{"compound": "Fe7Co(11-20) slab", "space_group": "P-6m2, #187", "system": "3.6 Å thick film", "method": "r2SCAN", "remark": "doubtful: the cells may differ in a second way, such as a distortion that only some of them made, so their differences needn't come from the stated change", "electronic density of states near the Fermi level (within about 0.2 eV) [states/eV per atom]": 0.811, "degree of spin polarisation around EF [%]": -46.11, "largest single-site spin moment (m_max) [Bohr magnetons]": 3.215}
{"compound": "HfCu2(10-11) slab", "space_group": "P6/mmm, #191", "system": "6.7 Å thick film", "method": "optB86b-vdW", "electronic density of states near the Fermi level (within about 0.2 eV) [states/eV per atom]": 0.787}
{"compound": "WIr", "system": "(110)-oriented slab, with a thickness of about 8 Å", "method": "HSE06", "electronic density of states near the Fermi level (within about 0.2 eV) [states/eV per atom]": 0.585}
{"compound": "RuPdP(110) slab", "space_group": "F-43m, #216", "system": "5.9 Å thick film", "method": "PBEsol", "electronic density of states near the Fermi level (within about 0.2 eV) [states/eV per atom]": 0.855}
{"compound": "Sc5S2(110) slab", "space_group": "C2/c, #15", "system": "11.0 Å thick film", "method": "vdW-DF3-opt2", "electronic density of states near the Fermi level (within about 0.2 eV) [states/eV per atom]": 1.214}
{"compound": "W6Ag", "space_group": "R-3", "system": "(10-10) surface, 3.4 Å film", "method": "HSE06", "electronic density of states near the Fermi level (within about 0.2 eV) [states/eV per atom]": 0.707}
{"compound": "LaNiIn(10-10) slab", "space_group": "P-62m, #189", "system": "19.2 Å thick film", "method": "GAM", "electronic density of states near the Fermi level (within about 0.2 eV) [states/eV per atom]": 0.912}
{"compound": "FeF2", "space_group": "C2/m, #12", "method": "LDA", "remark": "not the ground state", "electronic density of states near the Fermi level (within about 0.2 eV) [states/eV per atom]": 0.687, "degree of spin polarisation around EF [%]": -100, "largest single-site spin moment (m_max) [Bohr magnetons]": 3.636, "experimental value": "FeF2 (P42/mnm): ordered moment 4 μB (for Fe, 23 K)"}
{"compound": "ZrTa4C5(001) slab", "space_group": "I4/mmm, #139", "system": "11.2 Å thick film", "method": "optB88-vdW", "electronic density of states near the Fermi level (within about 0.2 eV) [states/eV per atom]": 0.525}
{"compound": "WTi2SiC4(11-20) slab", "space_group": "P3m1, #156", "system": "8.1 Å thick film", "method": "LDA", "electronic density of states near the Fermi level (within about 0.2 eV) [states/eV per atom]": 0.419}
{"compound": "SrPd2P4(100) slab", "space_group": "I4/mmm, #139", "system": "3.4 Å thick film", "method": "PBEsol", "electronic density of states near the Fermi level (within about 0.2 eV) [states/eV per atom]": 0.296}
{"compound": "MgZnO2", "system": "(001) film, about 12 Å thick ({110} on the underlying cubic axes), with Cu for the outermost Zn", "method": "PBEsol", "electronic density of states near the Fermi level (within about 0.2 eV) [states/eV per atom]": 0.419, "degree of spin polarisation around EF [%]": -28.41, "largest single-site spin moment (m_max) [Bohr magnetons]": 0.324}